Computed values

a-Si<sub>3</sub>N<sub>4</sub> surface bearing 4.3 NH<sub>2</sub> groups and 4.3 NH groups per nm², reaction [C2H3O2]* + WF6 → F* + [C2H3O2]WF5 at a full inhibitor layer of acetic acid (bound by AcOH + NH2* → C2H3O2* + NH3; 4.3 per nm²), less one molecule per cell,, slab cell with a surface area of 1.16 nm² by r2SCAN+rVV10 (remark: an unconfirmed saddle; one patch of a glass that a learned potential made; the slab has a lower form) -> reacting W···O separation at the transition state 2.12 Å, reacting F···Si separation at the transition state 1.73 Å, reacting W···F separation at the transition state 2.34 Å, reacting O···Si separation at the transition state 1.94 Å
amorphous SiO2 with 4.1 OH per nm², reaction WF6 → WF5* + F* at a full inhibitor layer of acetic acid (bound by AcOH + OH* → C2H3O2* + H2O; 3.4 per nm²), 1.45 nm² cell by r2SCAN+rVV10 (remark: one patch of a glass that a learned potential made; the slab has a lower form) -> reacting W···O separation at the transition state 1.89 Å, reacting F···Si separation at the transition state 1.61 Å, reacting W···F separation at the transition state 2.53 Å, reacting O···Si separation at the transition state 2.56 Å